Computed values

r2SCAN predicts that the (100) surface plane of orthorhombic perovskite praseodymium indate has a specific surface energy of 1.3 J m⁻².
r2SCAN predicts that the (11-20) surface plane of rhombohedral CoCa4O6 (R-3c, rhombohedral) has a H adsorption energy at an anion site of -1.55 eV.
r2SCAN predicts that tetragonal Ga3Ru4Mn (I4/mmm, tetragonal) has a particle elongation (Gibbs–Wulff construction) of 1, an ECS flatness of 1.05, a fractional area of the dominant set of symmetry-equivalent faces on the Wulff polyhedron of 49 %, a Wulff-averaged surface energy of 2.25 J m⁻², a formation energy of a 5 nm nanoparticle of -0.101 eV/atom and a sphericity Ψ of the equilibrium particle shape of 0.96.
HSE06 predicts that tetragonal GaZn2CuS4 (I-4, tetragonal) has a computed smallest direct band-gap energy Eg,dir of 2.46 eV, a volumetric mass density of 4.19 g cm⁻³ and a decomposition energy ΔEd (compound minus competing phases) of 5 meV per atom.
r2SCAN predicts that orthorhombic Ag2GeTeS2 (Imm2, orthorhombic) (remark: no self-trapped carrier was found) has a stabilisation energy of the self-trapped hole relative to the delocalised hole of 0.00 eV.
r2SCAN+rVV10 predicts that the (11-23) surface plane of rhombohedral Pd20Sb7 (R-3, rhombohedral) has a specific surface energy of 1.5 J m⁻².
r2SCAN+U gives the (100) surface plane of monoclinic Fe3Te4O12 (P21/c, monoclinic) a H adsorption energy at an anion site of -0.59 eV.
DD-RSH-CAM with spin-orbit coupling predicts that Mg4CdTe5 (P3m1) has a computed excess of the smallest direct bandgap over the fundamental bandgap at the DD-RSH-CAM level of 0.00 eV.
r2SCAN predicts that hexagonal In3Pt2Sc3 (P-62m, hexagonal) has a volumetric mass density of 8.92 g cm⁻³, a decomposition energy ΔEd (compound minus competing phases) of -30 meV per atom, a cohesive energy Ec of 4.79 eV/atom and a DOS at the Fermi level of 0.56 per eV per atom.
r2SCAN+rVV10 predicts that the (31-1) surface of Mg2Pb2As3P (C2) has a specific surface energy of 0.6 J m⁻².
r2SCAN predicts that rhombohedral MoScN2 (R-3m, rhombohedral) has a compression modulus of 254 GPa.
r2SCAN predicts that tetragonal Cr2La3N6 (I4/mmm, tetragonal) has a maximum on-site magnetic moment of 1.23 μB, a magnetization of 0.00 T and an abs(P(EF)) of 0.00 %.